First-principles data

DFT-r2SCAN run on tetragonal manganese gallium silicide MnGaSi (110) [I4/mmm], 8.3 Å film (remark: doubtful) finished: surface energy = 1.4 J/m²
vdW-DF-cx run on tetragonal TaCuZn2 intermetallic [P4mm], (110) surface plane, 4.0 Å film finished: surface energy = 2.2 J/m²
DFT-PBEsol run on orthorhombic palladium nickel phosphide PdNi2P (001) [Cmcm], 6.5 Å film finished: surface energy = 2.2 J/m²
DFT-PBEsol run on Sc5Au4In [P4/mmm], (110) surface, 9.5 Å film finished: surface energy = 1.2 J/m²